First-principles data

formula  system  functional  remark  kinetic energy (KE) of the bombarding particle after 41.8 fs [eV]  kinetic energy (KE) of the bombarding particle after 42.9 fs [eV]  kinetic energy (KE) of the bombarding particle after 94.3 fs [eV]  kinetic energy (KE) of the bombarding particle after 115.3 fs [eV]  kinetic energy (KE) of the bombarding particle after 136.3 fs [eV]  kinetic energy (KE) of the bombarding particle after 178.3 fs [eV]
α-cristobalite SiO₂(101) with Si–H at a density of 4.9 nm⁻²  one impact of a neutral 25 eV Ar atom, normally incident, aimed 0.66 Å from H at height 0.8 Å and 1.16 Å from Si at depth 0.5 Å, substrate temperature 0 K, depths relative to the highest substrate atom, negative above it  r2SCAN molecular dynamics  the total energy wasn't well conserved; one trajectory, not a mean  6.27  5.39  1.66  1.80  1.90  1.97